Q: What does r2SCAN give for an O atom (bonded to 1 In, 1 Ga and 2 Zn; 3.37 Å from the defect) at an O vacancy holding one H (charge -1; as H on metal; the missing O was bonded to 1 In, 1 Ga and 2 Zn; nearest metals Zn at 1.7 Å, Zn at 1.8 Å, Ga at 1.8 Å, In at 2.6 Å and Zn at 3.3 Å) in InGaZnO$_{4}$ quenched into the amorphous state at 270 K ps⁻¹ (remark: such values missed their lab check; a learned potential made the glass; it may ionize in a larger cell; metals trap two of the electrons, and in HSE06 such forms are almost never as stable as charge +1)?
A: The quadrupole coupling C_Q of ¹⁷O is 3.33 MHz and the field-gradient asymmetry η is 0.44.

Q: What does transition-state theory on HSE06-D3(BJ)//r²SCAN+rVV10 give for the reaction C4H10O3P* + H* → C4H10 + HO3P* at a full inhibitor layer of butylphosphonic acid (bound by BuPO3H2 + OH* → PC4H10O3* + H2O; 3.4 per nm²) on amorphous SiO2 with 4.1 OH per nm² (1.45 nm² cell) (remark: r2SCAN+rVV10 missed its lab check on layers' densities and losses; one patch of a glass that a learned potential made; the slab has a lower form; with estimated vibrations)?
A: The log10 of the rate constant of the forward reaction in s⁻¹ (250 °C) is -20.5.

Task: estimate the transition-state theory on rev-vdW-DF2//r²SCAN+rVV10 result for bis(cyclopentadienyl)dimethylhafnium adsorbed on a full inhibitor layer of bis(dimethylamino)dimethylsilane (bound by SiMe2(NMe2)2 + H* → SiC4H12N* + C2H7N; 1.7 per nm²) on amorphous HfO2 with 6.7 OH per nm² (1.19 nm² cell) (remark: not checked against measurements; one patch of a glass that a learned potential made; with estimated vibrations).
Answer: log10 of the rate constant of molecular desorption in s⁻¹ (150 °C) 12.9

Q: What does transition-state theory on r²SCAN+rVV10 give for the reaction [C4H7O2]* + Hf(NMe2)4 → NMe2* + [C4H7O2]Hf(NMe2)3* (Hf(NMe2)4 = tetrakis(dimethylamido)hafnium) at a full inhibitor layer of butanoic acid (bound by nPrCOOH → C4H7O2* + ½ H2; 6.3 per nm²) on bare ruthenium(0001) (surface cell area 1.57 nm², p = 10 Pa) (remark: not checked against measurements; a surface atom is drawn up, over an unknown barrier; from a constrained structure, not a true saddle; with estimated vibrations)?
A: The log10 of the prefactor of the reaction from the adsorbed state in s⁻¹ (250 °C) is 8.6 and the log10 of the rate constant of the reaction from the adsorbed state in s⁻¹ (250 °C) is -77.2.

Task: estimate the rev-vdW-DF2 result for MoH2Cp adsorbed on Mo/Si-terminated tetragonal MoSi2(110) (remark: this method missed its lab check).
Answer: formation energy (against Mo(s), CH4(g) and H2(g)) 3.85 eV

Q: What does r²SCAN-D4//ωB97X-D3(BJ) give for the gas-phase ion-pair formation e⁻ + InMeBr → InMe⁺ + Br⁻ + e⁻ (remark: not checked against measurements)?
A: The thermochemical threshold energy at 0 K is 6.44 eV.

Task: estimate the DD-PBE0 on HSE06 geometries result for Sc$_\text{Si}$ in diamond cubic silicon (charge 0, spin 1/2, about Cs symmetry, nucleus: Si with 4 Si at 2.32 to 2.36 Å, 2.32 Å from the atom with the most spin, mean of 2 alike) (remark: sensitive to the k-mesh; rough, as it's sensitive to the k-mesh; the isotropic part lacks core polarization).
Answer: isotropic ²⁹Si hyperfine coupling a 3.65 MHz and axial ²⁹Si hyperfine coupling b (A∥ = a + 2b) -2.75 MHz

Q: What does PBEsol ΔSCF on r²SCAN+rVV10 geometries give for an Al atom (bonded to 3 C, and to O of the surface) of intact adsorbed AlMe3 on clean (100)-oriented MgO surface (adsorbed at a surface density of 0.71 × 10¹⁴ per cm²) (remark: its lab check passed, but had no case like this; its calibration, in a metal, may not carry over)?
A: The core-level Al 2p3/2 binding energy (from the vacuum level of the adsorbate-free surface, calibrated to one measured line) is 76.81 eV.

Task: estimate the PBEsol result for the band of the antisymmetric deformation of CH3 bonded to N (8 modes per cell) at the reacting site after the step N-H* + HfCp(NMe2)3 → N-Hf(C5H5)(NMe2)2* + HNMe2 on β-Si$_{3}$N$_{4}$(0001) with 6.0 NH$_{2}$/nm² and 6.0 NH/nm² (simulation cell of 1.5 nm²) (remark: not checked against measurements; the product may have lower forms).
Answer: infrared intensity (per cell, field normal to the surface) 35 km/mol

Task: estimate the r2SCAN result for an O atom (bonded to 1 In and 3 Zn at 1.94 to 2.09 Å) in amorphous In-Ga-Zn oxide (In:Ga:Zn = 1:3:6) (defect-free, quenched sample 3) (remark: such values missed their lab check; a learned potential made the glass).
Answer: quadrupole coupling C_Q of ¹⁷O 2.20 MHz and field-gradient asymmetry η 0.85

Task: estimate the optB88-vdW//rev-vdW-DF2 result for a (101) slab of tetragonal copper dialuminide (CuAl$_{2}$) (space group I4/mcm) (outer planes as cut: Al/Al/Cu/Al at depths of 0.0/1.2/1.5/1.9 Å, axes: 6.0 × 6.0 × 4.9 Å) (remark: not checked against measurements).
Answer: surface energy (at mid-range chemical potentials) 1.05 J/m2

Q: What does rev-vdW-DF2 with HSE06 band edges give for Re on Zr's site in monoclinic ZrO2 (space group P21/c) (with the pure elements as reservoirs) (remark: not checked against measurements)?
A: The formation energy with Fermi level in mid gap is 7.25 eV and the most stable charge with Fermi level in mid gap is 1 e.